Task: estimate the r2SCAN+D3(BJ) result for 3R-TaS$_2$ (R3m) (-2% biaxial strain in the (0001) plane).
Answer: lattice constant a 3.253 Å, lattice constant c 18.40 Å, density 7.242 g/cm³, mean distance to the nearest neighbour 2.449 Å, shortest distance from S to its first shell of neighbours 2.448 Å and longest distance from S to its first shell of neighbours 2.450 Å
Measurements on unstrained TaS2 (3R, R3m) find a = 3.32, c = 17.9 Å. Measurements on unstrained TaS2 (phase not stated) find a density of 6.86 g/cm³.

Q: What does r2SCAN+rVV10 give for tetragonal Ca$_2$La$_4$Sn$_2$CN (I4/mmm)?
A: The theoretical band gap is 0.00 eV.

Task: estimate the GGA-PBEsol result for K2Ag2TiS4 (C222).
Answer: transverse speed of sound in a polycrystal 1.522 km/s and elastic Debye temperature 176.5 K

Task: estimate the r2SCAN+D3(BJ) result for trigonal Sn$_2$PtS$_3$Se$_3$ (P3m1) (remark: without LO-TO splitting).
Answer: highest zone-center phonon 338 cm-1